Calculated properties

Formula, Space group, Case, Method, Remark, Result
InAlSb2, P-4m2, -1% uniaxial strain along [100], mBJ, doubtful, me* 0.16 m0
GeSi7, Pmm2, at 3 GPa, Tersoff (force field), -, V/N 20 Å³ per atom